Simulation summary

We ran rev-vdW-DF2 on the reaction Ir(Me-amd)(CO)2(g) + 1/2 O3(g) → Ir(s) + CH3NC(CH3)NCH2(g) + 2 CO(g) + 1/2 O2(g) + 1/2 H2O(g) (Me-amd: N,N'-dimethylacetamidinate) (remark: this method missed its lab check, putting depositions too far uphill) and found that its electronic reaction energy is 0.69 eV, its reaction free energy with each gas at 1 bar (200 °C) is -1.19 eV, its reaction free energy with each gas at 1 bar (300 °C) is -1.54 eV and its reaction free energy with each gas at 1 bar (400 °C) is -1.89 eV.
When the reaction Ru(CH2CHCHCH2)(CO)3(g) + 11/2 O2(g) → Ru(s) + 7 CO2(g) + 3 H2(g) is calculated with rev-vdW-DF2 (remark: this method missed its lab check, putting depositions too far uphill), the electronic reaction energy is -23.05 eV, the reaction free energy with each gas at 1 bar (200 °C) is -25.06 eV, the reaction free energy with each gas at 1 bar (300 °C) is -25.40 eV and the reaction free energy with each gas at 1 bar (400 °C) is -25.76 eV.
We ran RPBE//rev-vdW-DF2 on the reaction MoO2Br2(g) + 3 CH3CH2OH(g) → Mo(s) + 3 CH3CHO(g) + 2 HBr(g) + 2 H2O(g) (remark: this method missed its lab check, putting depositions too far uphill) and found that its electronic reaction energy is 3.20 eV, its reaction free energy with each gas at 1 bar (200 °C) is 0.66 eV, its reaction free energy with each gas at 1 bar (300 °C) is 0.22 eV and its reaction free energy with each gas at 1 bar (400 °C) is -0.22 eV.
When the reaction Rh(cod)Cp(g) + 13 O2(g) → Rh(s) + 13 CO2(g) + 17/2 H2(g) (cod: 1,5-cyclooctadiene) is calculated with RPBE//rev-vdW-DF2 (remark: this method missed its lab check, putting depositions too far uphill), the electronic reaction energy is -50.97 eV, the reaction free energy with each gas at 1 bar (200 °C) is -56.36 eV, the reaction free energy with each gas at 1 bar (300 °C) is -57.23 eV and the reaction free energy with each gas at 1 bar (400 °C) is -58.14 eV.